formula  symmetry  system  functional  remark  formation energy relative to that of Ir's most stable site (extreme Co-rich limit, where a native defect costs no energy) [eV]  formation energy relative to that of Ir's most stable site (extreme Si-rich limit, where a native defect costs no energy) [eV]  formation energy relative to that of Ir's most stable site (chemical potentials midway between their two extremes) [eV]
CoSi2  Fm-3m  Ir on Co's site  DFT (PBEsol)  not checked against measurements  0.00  0.00  0.00